DFT results

When the (112̄0) facet of hexagonal Ni₅Pd (space group P6̄m2) (7.6-Å-thick slab) is calculated with HISS, the work function Φ is 4.39 eV.

When the (110) surface of ScNi2Ga (space group Fm-3m) (10.5 Å film) is calculated with BEEF-vdW, the work function Φ is 4.00 eV.

When the (010) surface of NpPt (space group Cmcm) (20.6 Å film) is calculated with DFT (PBEsol), the work function Φ is 3.08 eV.

We ran DFT (PBEsol) on the (010) facet of orthorhombic Ga₃NPAs (space group Imm2) (5.5-Å-thick slab) and found that its work function Φ is 4.82 eV.

We ran EV93 on the (110) facet of tetragonal Rh₄Ir (space group I4/m) (8.5-Å-thick slab) and found that its work function Φ is 4.02 eV.

We ran vdW-DF3-opt2 on the (110) surface of ScHfIrCu (space group F-43m) (9.1 Å film) and found that its work function Φ is 4.05 eV.

We ran r2SCAN meta-GGA on the (11-20) surface of BaIrNiZn (space group R3m) (8.5 Å film) and found that its work function Φ is 3.21 eV.

We ran DFT (PBEsol) on the (001) facet of orthorhombic NiYGe₂ (space group Cmcm) (6.2-Å-thick slab) and found that its work function Φ is 4.25 eV.

When a (110) film of PtCuAl (about 8 Å thick, with Ni for the outermost Cu) is calculated with r2SCAN meta-GGA, the work function Φ is 4.68 eV.

When the (11-20) surface of V4AuAlC2 (space group P-6m2) (4.3 Å film) is calculated with EV93, the work function Φ is 3.75 eV.

We ran r2SCAN meta-GGA on the (010) facet of monoclinic AuBa₂N₂ (space group C2/c) (6.4-Å-thick slab) and found that its work function Φ is 1.88 eV.

We ran HSEsol on a (101̄0) surface slab of Sn₂ZnHf₆ (~13 Å thick, indexed on the ordered crystal's axes, outermost Sn replaced by In) and found that its work function Φ is 4.05 eV.

When the (100) facet of tetragonal Cu₂BaP₂ (space group I4/mmm) (7.9-Å-thick slab) is calculated with r2SCAN+SOC, the work function Φ is 3.66 eV.

When the (110) facet of tetragonal Ru₅NbTi₄ (space group P4/mmm) (6.5-Å-thick slab) is calculated with BLYP, the work function Φ is 3.84 eV.

When the (101̄0) facet of hexagonal InNi₃ (space group P6₃/mmc) (13.7-Å-thick slab) is calculated with r2SCAN meta-GGA (remark: doubtful), the work function Φ is 4.43 eV.

When the (10-10) surface of MgYAl4 (space group P-3m1) (14.3 Å film) is calculated with DFT (PBEsol), the work function Φ is 3.55 eV.